With HSE06 at r²SCAN's lattice, we obtain for B_Si–V_C in β-carborundum (3C, charge state +1, point group C3v) a mean separation of the defect's boron atom from 3 neighbouring carbon atoms of 1.637 Å.